Calculated properties

r2SCAN predicts that Rb2Sn(SeO4)2 (space group R-3m) has a formation energy per atom of -1.26 eV per atom.
r2SCAN predicts that Hf4Mn2In5 (space group Pbam) has a formation energy per atom of -0.20 eV per atom.
r2SCAN+U+rVV10 gives Ni2SbAsO6 (space group P-1, #2) a formation energy per atom of -1.30 eV per atom.
r2SCAN predicts that cesium zirconate (Cs2ZrO3) (space group Cmcm, #63) has a formation energy per atom of -2.67 eV per atom.